[DFT (r2SCAN)] CaGa4Al2 (Cmcm, No. 63): Ga 4s PDOS per atom integrated over occupied states = 1.0, occupied Ga 4s band centre relative to E_F = -7.05 eV, Ga 4p PDOS per atom integrated over occupied states = 2.4, occupied Ga 4p band centre relative to E_F = -3.51 eV, Al 3p PDOS per atom integrated over occupied states = 2.0, occupied Al 3p band centre relative to E_F = -3.71 eV